Calculated properties

crystal	case	method	remark	result
aqueous Si(OSiH₃)(OH)₂-OSiH₃ + HF₂⁻ reaction (Si–O cleavage, SiO₂ cluster model)	explicit solvation by 6 further H2O, 1 mol dm⁻³ etchant, by an associative mechanism	r2SCAN-D4/SMD//B3LYP-D4	this method missed its lab check; in ωB97M-V/SMD it lies below a neighboring minimum, so is no barrier from that side	Gibbs energy of the second transition state relative to the separated reactants (H transfer, 25 °C) 32.9 kJ/mol
Ge-H bond cleavage of cluster GeH₂(SiH₃)-H (SiGe model) by OH⁻(aq) with N(CH₃)₄⁺(aq)	with 3 extra waters treated explicitly, 1 mol L⁻¹ preassembled etchant, direct pathway involving no adduct	ωB97M-V/SMD//B3LYP-D4	this method missed its lab check; in ωB97M-V/SMD it lies below a neighboring minimum, so is no barrier from that side	Gibbs energy of the second transition state relative to the separated reactants (H transfer, 25 °C) 102.4 kJ/mol
aqueous-phase hydrolysis of the In-P linkage by water in the In(OH)₂(H₂O)-PH₂ cluster representing InP	microsolvated by 2 additional waters, hydrolysis in pure water	DLPNO-CCSD(T)/CBS//B3LYP-D4 plus ωB97M-V/SMD solvation	this method missed its lab check; includes the metal's uptake of water; the metal may hold too few waters	Gibbs energy of the second transition state relative to the separated reactants (In-P breaks, 25 °C) 41.4 kJ/mol; Gibbs energy of the product complex relative to the separated reactants (25 °C) 31.0 kJ/mol
the aqueous cleavage of the Si-Si bond of Si(OH)-Si at a corner of a ten-atom cage cut from silicon and capped with H, as on a (111) face (a cluster model of silicon) by HF2⁻ with NH4⁺	3 further explicit waters, etchant at 1 mol/L, its parts already together, associative path	ωB97M-V/C-PCM//B3LYP-D4	this method missed its lab check; no saddle was found, so a constrained structure stands in for it	Gibbs energy of the second transition state relative to the separated reactants (Si-Si breaks and H transfer, 25 °C) 70.9 kJ/mol
the aqueous cleavage of the Ge-Ge bond of GeH(GeH3)2-GeH3 (a cluster model of germanium) by water (helped by H3PO4)	3 further explicit waters, etchant at 1 mol/L, direct path with no adduct	ωB97M-V/SMD//B3LYP-D4	this method missed its lab check; in ωB97M-V/SMD it lies below a neighboring minimum, so is no barrier from that side	Gibbs energy of the second transition state relative to the separated reactants (H transfer, 25 °C) 162.1 kJ/mol
the aqueous cleavage of the Si-C bond of Si(OH)-CH2 at a corner of the cage Si4(CH2)6, whose other corners bear H (a cluster model of SiC) by acid hydrolysis with H3O⁺	3 further explicit waters, etchant at 1 mol/L, dissociative path	PBE0-D3(BJ)/SMD//B3LYP-D4	this method missed its lab check; no saddle was found, so a constrained structure stands in for it; probably too high, as the hydronium must stay beside the bond	Gibbs energy of the second transition state relative to the separated reactants (Si-O forms, 25 °C) 77.7 kJ/mol
wet-etch step in which aqueous NH₂OH, reacting through its O, breaks the Si-O bond of Si(OSiH₃)₂F-OSiH₃ (cluster model for SiO₂)	explicit solvation by 3 further H2O, 1 mol dm⁻³ etchant, by an associative mechanism	LC-ωPBE-D3(BJ)/SMD//B3LYP-D4	this method missed its lab check; in ωB97M-V/SMD it lies below a neighboring minimum, so is no barrier from that side	Gibbs energy of the second transition state relative to the separated reactants (H transfer, 25 °C) 67.8 kJ/mol; Gibbs energy of the third transition state relative to the separated reactants (Si-O breaks, 25 °C) 76.0 kJ/mol
aqueous-phase hydrolysis of the Si-N linkage by water in the SiF₃-NHSi(CH₃)₃ cluster representing SiCN	associative pathway in pure water, 3 extra explicit H2O	ωB97M-V/C-PCM//B3LYP-D4	this method missed its lab check; in ωB97M-V/SMD it lies below a neighboring minimum, so is no barrier from that side	Gibbs energy of the second transition state relative to the separated reactants (H transfer, 25 °C) 36.0 kJ/mol; Gibbs energy of the third transition state relative to the separated reactants (H transfer, 25 °C) 30.6 kJ/mol
cleavage of the Mo–O bond by aqueous F⁻ in the MoO₂(OH)-OMoO₂OH cluster model of MoO₃	no further explicit waters, etchant at 1 mol/L, a path on which the metal first binds the new group	r2SCAN-D4/SMD//B3LYP-D4	this method missed its lab check; the vibrations don't confirm a saddle; includes the metal's uptake of water; the metal may hold too few waters; with so few waters the separated reactants lie too high, so the etchant seems too reactive; forms with a further bridge, which can be much lower, were left out	Gibbs energy of the second transition state relative to the separated reactants (Mo-O breaks, 25 °C) -97.1 kJ/mol
H₃O⁺-promoted acid hydrolysis of the Si-F bond of the halogen-etched Si model cluster Si(SiH₃)₃-F in water	explicit solvation by 4 further H2O, 1 mol dm⁻³ etchant, by an associative mechanism	ωB97M-V/C-PCM//B3LYP-D4	this method missed its lab check; in ωB97M-V/SMD it lies below a neighboring minimum, so is no barrier from that side; probably too high, as the hydronium must stay beside the bond	Gibbs energy of the second transition state relative to the separated reactants (Si-F breaks and H transfer, 25 °C) 74.8 kJ/mol
oxidative attack of H₂O₂ together with NH₃ on the Si–Si bond of the silicon model cluster SiF₃-SiH₃ in water	3 additional explicit water molecules, 1 M preassociated etchant, stepwise oxidation	LC-ωPBE-D3(BJ)/SMD//B3LYP-D4	this method missed its lab check; in ωB97M-V/SMD it lies below a neighboring minimum, so is no barrier from that side	Gibbs energy of the second transition state relative to the separated reactants (H transfer, 25 °C) 28.1 kJ/mol
water attack facilitated by NH₃(aq) on the SiN_x model cluster Si(NH₂)(OH)₂-NH₂ with rupture of the Si–N bond	explicit solvation by 3 further H2O, 1 mol dm⁻³ etchant, by an associative mechanism	DLPNO-CCSD(T)/CBS//B3LYP-D4 plus ωB97M-V/SMD solvation	this method missed its lab check; in ωB97M-V/SMD it lies below a neighboring minimum, so is no barrier from that side	Gibbs energy of the second transition state relative to the separated reactants (H transfer, 25 °C) 20.5 kJ/mol
cleavage of the Ti–N bond in Ti(OH)₃-NHTi(OH)₃ by HO₂⁻ in aqueous solution, the O-O bond of the attacking HO₂⁻ staying whole, Ti(OH)₃-NHTi(OH)₃ modelling oxidized Ti nitride surfaces	extra explicit waters: 3, etchant: 1 M, path: new group binds to the metal first	PBE0-D3(BJ)/SMD//B3LYP-D4	this method missed its lab check; in ωB97M-V/SMD it lies below a neighboring minimum, so is no barrier from that side; includes the metal's uptake of water; the metal may hold too few waters; forms with a further bridge, which can be much lower, were left out	Gibbs energy of the second transition state relative to the separated reactants (H transfer, 25 °C) -56.2 kJ/mol
Si–Br bond-breaking reaction of Si(SiH₃)₃–Br, a cluster model for Si following halogen-based etching, with HF₂⁻(aq)	1 additional explicit water molecule(s), etchant 1 mol/L, associative pathway	r2SCAN-D4/SMD//B3LYP-D4	this method missed its lab check; no saddle was found, so a constrained structure stands in for it; with so few waters the separated reactants lie too high, so the etchant seems too reactive	Gibbs energy of the second transition state relative to the separated reactants (Si-Br breaks, 25 °C) -3.4 kJ/mol
Hf-O bond cleavage in the Hf(OH)₃-OZr(OH)₃ cluster model of doped or mixed HfO₂ by HF in aqueous solution	extra explicit waters: 3, etchant: 1 M, path: new group binds to the metal first	r2SCAN-D4/SMD//B3LYP-D4	this method missed its lab check; includes the metal's uptake of water; the metal may hold too few waters; forms with a further bridge, which can be much lower, were left out	Gibbs energy of the second transition state relative to the separated reactants (Hf-O breaks, 25 °C) -81.9 kJ/mol; Gibbs energy of the product complex relative to the separated reactants (25 °C) -98.3 kJ/mol
aqueous cleavage of the Si-O bond of Si(OH)2-O in the ring Si(OH)2O(SiH2O)4 (a cluster model of SiO2) by HF2⁻ with NH4⁺	explicit solvation by 3 extra waters, 1 molar etchant in preassociated form, associative channel	r2SCAN-D4/SMD//B3LYP-D4	this method missed its lab check; in ωB97M-V/SMD it lies below a neighboring minimum, so is no barrier from that side	Gibbs energy of the second transition state relative to the separated reactants (H transfer, 25 °C) 24.0 kJ/mol
reaction in which water breaks the Si-F bond of aqueous Si(OH)₃-F	associative pathway in pure water, 2 extra explicit H2O	r2SCAN-D4/SMD//B3LYP-D4	this method missed its lab check; in ωB97M-V/SMD it lies below a neighboring minimum, so is no barrier from that side	Gibbs energy of the second transition state relative to the separated reactants (2 H transfers, 25 °C) 46.9 kJ/mol